Task: estimate the PBEsol ΔSCF on r2SCAN+rVV10 geometries result for a surface Y atom (bonded to 5 O, and to Cl of the adsorbate; 0.9 Å below the adsorbate-free surface's top heavy atom; one of 3 alike) beside reacted SiMe3Cl (split into C3H9Si (on O and Y) and Cl (on Y)) on pristine bixbyite-type Y2O3(111) (coverage = 0.52/nm2) (remark: its lab check passed, but had no case like this; other products may be lower; less sure for a transition metal in a compound).
Answer: core-level Y 3d5/2 binding-energy shift (relative to the substrate's own line) 0.24 eV

Q: What does r²SCAN give for an O atom (bonded to 3 Ga; 3.35 Å from the defect) at an O vacancy (charge 0; the missing O was bonded to 2 Ga and 1 Zn; nearest metals Ga at 1.7 Å, Zn at 1.7 Å, Ga at 2.4 Å, Ga at 3.2 Å and Ga at 3.5 Å) in amorphous Ga-Zn oxide (Ga:Zn = 2:1) (remark: not checked against measurements; a learned potential made the glass; with the core hole its sign may differ)?
A: The initial-state O 1s binding-energy shift (relative to its element's mean in the defect-free film) is 0.21 eV and the initial-state O 1s binding-energy shift (relative to the same atom without the defect) is -0.33 eV.

Task: estimate the PBEsol on HSE06 geometries result for the Si-O pair (Si_Hf–O_i) in ordered Hf0.5Zr0.5O2 [Pc, monoclinic] (polar orthorhombic phase, Hf and Zr in alternate (001) planes, charge -1, spin 1/2, about C1 symmetry, nucleus: Si with 6 O at 1.74 to 2.01 Å, part of the defect, 1.75 Å from the atom with the most spin) (remark: this charge is never the stable one).
Answer: net spin on the atom (in its Voronoi cell) 0.000 electrons

Task: estimate the optB88-vdW on rev-vdW-DF2 geometries result for an ordered monolayer of the aminosilane C22H49NSi (O-H* + R-SiMe2(NMe2) → O-SiMe2R* + HNMe2, R = octadecyl) on hydroxylated (-111) surface of monoclinic ZrO2, with 4.5 bridging OH per square nanometre (2.25 molecules/nm², 1 per cell) (remark: not checked against measurements; includes a rearrangement of the surface).
Answer: reaction energy per molecule (from the uncoated surface and the gas, negative if favourable) -3.04 eV

Task: estimate the r2SCAN ΔSCF on HSE06 geometries result for a Si atom (bonded to 2 O at 1.64 Å, 1 C at 1.86 Å and 1 Si at 2.53 Å; 1.5 Å from the defect's centre; 1.0 Å into the amorphous SiO2 from the interface at the C face (000-1) of 4H-SiC) at an O vacancy (charge 0; 1.5 Å into the amorphous SiO2 from the interface at the C face (000-1) of 4H-SiC) in a stack of nitrided SiO2 on the polar faces of 4H-SiC (remark: atoms' shifts narrowly missed their lab check; one small model of the interface; the frozen core made Si's shifts 12% too large in test molecules; includes this model's interface dipole).
Answer: core-level Si 2p binding-energy shift (relative to the mean line inside the 4H-SiC without the defect) 1.15 eV

Task: estimate the HSE06 on r2SCAN geometries result for an O atom (bonded to 1 In, 1 Ga and 1 Zn at 1.84 to 2.13 Å) in amorphous InGaZnO_x (In/Ga/Zn molar ratio 2/3/1) (melt-quench model no. 3, without defects) (remark: such values missed their lab check; a learned potential made the glass).
Answer: quadrupole coupling C_Q of ¹⁷O -3.78 MHz

Task: estimate the r2SCAN+rVV10 result for the reaction N-GaEt2* + NH3 + NH3 → N-GaEt(NH2)* + C2H6 + NH3 (co-reactant's ligand exchange; following N-H* + GaEt3 → N-GaEt2* + C2H6; the grafted Ga is bonded to one N and one NH2 of the surface) on β-Si3N4(0001) with 6.0 NH2 and 6.0 NH per nm² (1.50 nm² cell) (remark: not checked against measurements; other bonds change too).
Answer: reaction energy (from the separated reactants to the separated products) -0.38 eV and desorption energy of both gaseous products 0.45 eV

Task: estimate the DD-PBE0 on HSE06 geometries result for the S-Zn pair (S_O–Zn_Ga) in monoclinic Ga2O3 (charge 0, spin 1/2, on the Ga site with 4 O at a mean 1.84 Å and the O site with 3 Ga at a mean 1.91 Å, about Cs symmetry, nucleus: Zn with 3 O at 1.87 to 1.89 Å and 1 S at 2.31 Å, part of the defect, 2.31 Å from the atom with the most spin) (remark: this charge is never the stable one).
Answer: quadrupole coupling eQVzz/h of ⁶⁷Zn 42.9 MHz and net spin on the atom (in its Voronoi cell) 0.021 electrons

Q: What does RPBE give for the O-vacancy pair (O_i–V_Al) in AlZr3 [Pm-3m, cubic] (remark: not checked against measurements)?
A: The formation energy relative to that of O's most stable site (extreme Zr-rich limit, where a native defect costs no energy) is 1.37 eV, the formation energy relative to that of O's most stable site (extreme Al-rich limit, where a native defect costs no energy) is 2.55 eV and the formation energy relative to that of O's most stable site (chemical potentials midway between their two extremes) is 1.96 eV.

Task: estimate the r²SCAN result for an O atom (bonded to 1 In, 1 Ga and 1 Zn; to 2 In, 1 Ga and 1 Zn without the defect; 3.01 Å from the defect) at an O vacancy holding one H (charge -1; as H on metal; the missing O was bonded to 2 In and 2 Zn; nearest metals Zn at 1.8 Å, Zn at 2.0 Å, In at 2.1 Å, In at 2.6 Å and Zn at 3.8 Å) in amorphous InGaZnO4 (a-InGaZnO4) (remark: such values missed their lab check; a learned potential made the glass; it may ionize in a larger cell; metals trap two of the electrons, and in HSE06 such forms are almost never as stable as charge +1).
Answer: quadrupole coupling C_Q of ¹⁷O 4.91 MHz and field-gradient asymmetry η 0.75

Q: What does r2SCAN+rVV10 give for initially bare tetragonal SrTiO3(001), TiO2-ended, after adsorbing 5.0 HCl per nm² (1.21 nm² cell) (remark: a rebuilt layer, which a real surface needn't reach)?
A: The highest occupied level of the slab's upper half (relative to vacuum) is -7.66 eV and the lowest unoccupied level of the slab's upper half (relative to vacuum) is -5.25 eV.

Task: estimate the r2SCAN+rVV10 result for Hf0.5Zr0.5O2 in the tetragonal P42/nmc structure with Mg replacing 6.25% of the cations, charge-balanced by vacancies on 3.12% of the O sites (0% biaxial strain relative to the polar phase's (111) plane, lowest-energy orientation for this phase, one Hf15Zr15Mg2O62 SQS cell) (remark: this method missed its lab check; the tetragonal cell is distorted, and is tetragonal only on average).
Answer: energy relative to the polar Pca21 film 4.2 meV per formula unit

Q: What does PBEsol give for single-layer AlInSe2Te with the α-In2Se3 structure, layer sequence Se–Al–Te–In–Se from the bottom (reversed polarity (4-fold metal at top), cell clamped to the polar one (4-fold metal at bottom)) (remark: not checked against measurements; the polar form is unstable)?
A: The electrostatic potential step (vacuum above minus below) is 1.185 V.

Task: estimate the r²SCAN result for a dangling bond on an N atom bonded to two Al and one Ga, near SiO2/polar-Al0.25Ga0.75N interfaces (0.8 Å into the Al0.25Ga0.75N from interface 2, the N face, (000-1), of Al0.25Ga0.75N against SiO2, total charge 0, reaction: N-H + H′2 → N-H′ + HH′) (remark: one path at one site in one model; not checked against measurements).
Answer: forward barrier 1.52 eV, reverse barrier 1.52 eV and reaction energy (final less initial state) 0.00 eV

Q: What does r2SCAN+rVV10 give for one Kr atom in non-crystalline Y2Si2O7 (at one cell's bottleneck, in a ring of 4 Y, 3 Si and 7 O atoms, centred 0.24 Å from the nearest atom of the undisturbed glass, closest contact Kr to O 2.57 Å) (remark: a learned potential made the glass; bonds of the glass change; a lower path may be missing)?
A: The length of the hop over the barrier is 2.0 Å, the largest net move of an atom of the glass in the hop over the barrier is 1.1 Å, the barrier of that single hop from its shallower side (at coarser settings) is 0.02 eV and the barrier of that single hop from its deeper side (at coarser settings) is 0.25 eV.

Q: What does HSE06 on r2SCAN geometries give for an O atom (bonded to 1 In and 4 Zn at 1.96 to 2.52 Å) in amorphous indium zinc oxide with an atomic In:Zn ratio of 1:3 (melt-quench model no. 5, without defects) (remark: such values missed their lab check; a learned potential made the glass)?
A: The quadrupole coupling C_Q of ¹⁷O is -0.89 MHz.

Task: estimate the PBEsol on HSE06 geometries result for Mo incorporated on the Ga sublattice in wurtzite GaN [P6_3mc, hexagonal] (charge +1, spin 1, about C3v symmetry, nucleus: N with 3 Ga at 1.98 Å and 1 Mo at 2.02 Å, 2.02 Å from the atom with the most spin).
Answer: isotropic ¹⁴N hyperfine coupling a -2.37 MHz, axial ¹⁴N hyperfine coupling b (A∥ = a + 2b) -0.96 MHz, quadrupole coupling eQVzz/h of ¹⁴N -0.31 MHz and net spin on the atom (in its Voronoi cell) 0.084 electrons

Task: estimate the HSE06 on r2SCAN+rVV10 geometries result for the antipolar o-phase of Hf0.5Zr0.5O2 with space group P 2_1/b 2_1/c 2_1/a (Pbca) (0% biaxial strain relative to the polar phase's (011) plane, lowest-energy orientation for this phase, one Hf16Zr16O64 SQS cell) (remark: not checked against measurements).
Answer: energy relative to the polar Pca21 film -10.2 meV per formula unit

Q: What does HSE06 on r2SCAN geometries give for amorphous Y2O3 with one added Mo atom (EF halfway between the valence and conduction band edges) (remark: not checked against measurements; a learned potential made the glass)?
A: The most stable charge state is 4 e.

Q: What does r2SCAN+rVV10//rev-vdW-DF2 give for Pt(CH3)3Cp adsorbed on Si-terminated PtSi(011) (axes b < a < c) precovered with 2.5 H per nm² (in-plane cell area 1.58 nm²) (remark: the same calculation in rev-vdW-DF2 missed its lab check on clean surfaces)?
A: The formation energy (against Pt(CH3)3Cp(g)) is -1.02 eV and the change in adsorption energy from the clean surface (positive if weaker) is 0.04 eV.

Task: estimate the HSE06 on r2SCAN geometries result for a Zn atom (bonded to 4 O at 1.93 to 2.04 Å) (the higher in coupling of 2 such) in amorphous InGaZnO_x (In/Ga/Zn molar ratio 1/2/1) (melt-quench model no. 5, without defects) (remark: such values missed their lab check; a learned potential made the glass).
Answer: quadrupole coupling C_Q of ⁶⁷Zn 13.6 MHz

Task: estimate the ωB97M-V/C-PCM//B3LYP-D4 result for the aqueous cleavage of the Si-H bond of SiH2(NH2)-H (a cluster model of hydrogen-rich nitride or polysilazane) by F⁻ (explicit solvation by 3 further H2O, 1 mol dm⁻³ etchant, by an associative mechanism) (remark: this method missed its lab check).
Answer: Gibbs energy of the third intermediate relative to the separated reactants (adduct, 25 °C) 22.1 kJ/mol, Gibbs energy of the fourth transition state relative to the separated reactants (Si-H breaks, 25 °C) 62.6 kJ/mol, Gibbs energy of the fourth intermediate relative to the separated reactants (with the bond broken and a new group on the center, 25 °C) 27.6 kJ/mol, Gibbs energy of the fifth transition state relative to the separated reactants (2 H transfers, 25 °C) 34.1 kJ/mol and Gibbs energy of the product complex relative to the separated reactants (25 °C) -57.5 kJ/mol

Q: What does LAK on r2SCAN geometries give for an O atom (bonded to 2 In, 1 Ga and 1 Zn; 2.22 Å from the defect) at an O vacancy with one H 4.0 Å away (charge -1; as H on metal; the missing O was bonded to 2 In and 2 Zn; the metals nearest to the vacant site are Ga at 1.6 Å, In at 1.6 Å, Zn at 2.1 Å, Ga at 3.2 Å and Zn at 3.4 Å) in amorphous InGaZnO_x (In/Ga/Zn molar ratio 3/1/1) (remark: such values missed their lab check; a learned potential made the glass; it may ionize in a larger cell; metals trap two of the electrons, and in HSE06 such forms are almost never as stable as charge +1)?
A: The quadrupole coupling C_Q of ¹⁷O is 2.40 MHz.

Task: estimate the r2SCAN on r2SCAN+rVV10 geometries result for a surface O atom (bonded to 3 La, and to Al of the adsorbate; 0.7 Å below the adsorbate-free surface's top heavy atom) beside the adsorbed product of the step O-H* + AlEt3 → O-AlEt2* + C2H6 on hydroxylated (0001) surface of hexagonal La2O3 with 10.0 OH groups per nm² (coverage = 0.83/nm2) (remark: one of several forms of this termination; the surface is metastable, as it has a lower form; the product may have lower forms; a little less sure, as it converged slowly).
Answer: Bader charge of O (with the core hole, counting its charge) -0.90 e

Task: estimate the transition-state theory on PBEsol with r2SCAN+rVV10's prefactor result for W/Ag(110) (single adatom) (remark: the same calculation in r2SCAN+rVV10 missed its lab check on barriers; the adatom is metastable, as it's lower once it enters or rearranges the surface).
Answer: rate per path of hopping in the second easiest direction (25 °C) 1.3e-15 s⁻¹, rate per path of hopping in the second easiest direction (100 °C) 4e-10 s⁻¹, rate per path of hopping in the second easiest direction (250 °C) 0.00070 s⁻¹ and rate per path of hopping in the second easiest direction (400 °C) 2.0 s⁻¹

Q: What does PBEsol ΔSCF on r2SCAN+rVV10 geometries give for a surface Al atom (bonded to F and 3 N; 1.7 Å below the adsorbate-free surface's top heavy atom) beside intact adsorbed BCl3 on AlN(0001) with a 3:4 ratio of adsorbed F to top-layer Al (coverage = 1.00/nm2) (remark: its lab check passed, but had no case like this; the slab has an unscreened polarization field; the slab's own field lowers the top's lines by roughly 0.55 eV against the substrate's; its calibration, in a metal, may not carry over; a bond of the surface opens)?
A: The core-level Al 2p3/2 binding energy (from the vacuum level of the adsorbate-free surface, calibrated to one measured line) is 79.54 eV.

Q: What does r2SCAN+rVV10 give for the etch step *TaF2 + *F → TaF3(g) (the Ta is an adatom, and takes F from the terrace) on Ta(110) + 0.8 F nm⁻² (terrace) (surface area of 1.23 nm² per cell) (remark: not checked against measurements)?
A: The activation barrier is 1.02 eV and the reverse barrier (from an intermediate) is 0.41 eV.

Q: What does LC-ωPBE-D3(BJ)/SMD//B3LYP-D4 give for aqueous Al-As scission with OH⁻ as the etching species (AlCl2(H2O)-AsH2 cluster for AlAs) (extra explicit H2O: 3, etchant: 1 mol/L, reaction type: hydrolysis) (remark: this method missed its lab check; includes the metal's uptake of water; the metal may hold too few waters)?
A: The Gibbs energy of the reactant complex relative to the separated reactants (25 °C) is -74.1 kJ/mol, the Gibbs energy of the first transition state relative to the separated reactants (Al-As breaks, 25 °C) is -29.8 kJ/mol, the Gibbs energy of the intermediate relative to the separated reactants (with the bond broken and no new group other than water on the metal, 25 °C) is -55.4 kJ/mol and the Gibbs energy of the product complex relative to the separated reactants (25 °C) is -141.9 kJ/mol.

Q: What does RPBE give for regular Al-O bond near the a-Al2O3/a-SiO2 interface (0.1 Å into the amorphous Al2O3 from interface 2, total charge 0, reaction: Al-O + H2 → Al-H + H-O) (remark: one path at one site in one model; the bonds that change differ from those named; more than one step, with one saddle converged; not checked against measurements)?
A: The forward barrier is 1.55 eV and the reverse barrier is 0.96 eV.

Q: What does HSE06 give for O on P's site next to O on P's site in zinc-blende InP [F-43m] (charge +1, spin 1/2, about Cs symmetry, nucleus: P with 4 In at 2.56 to 2.57 Å, 6.65 Å from the atom with the most spin, mean of 2 alike) (remark: this charge is never the stable one; the isotropic part lacks core polarization)?
A: The principal ³¹P hyperfine value (smallest in size) is 9.98 MHz, the principal ³¹P hyperfine value (middle in size) is 10.2 MHz and the principal ³¹P hyperfine value (largest in size) is 21.3 MHz.

Q: What does r2SCAN+rVV10 give for the reaction W(CO)4* + CO(g) → W(CO)5* at the added W atom (originally bonded to 4 W) on adatom on W(110) (surface area of 1.77 nm² per cell) (remark: not checked against measurements; a state may be metastable)?
A: The reaction energy of the ligand's uptake is -1.45 eV.

Q: What does PBEsol on HSE06 geometries give for the N-Ti pair (N_O–Ti_Mg) in MgO [Fm-3m, cubic] (spin-1/2 center with net charge 0 and nearly C4v symmetry)?
A: The net spin on all the Mg atoms is 0.03 electrons, the net spin on all the N atoms is -0.03 electrons, the net spin on all the O atoms is 0.14 electrons and the net spin on all the Ti atoms is 0.86 electrons.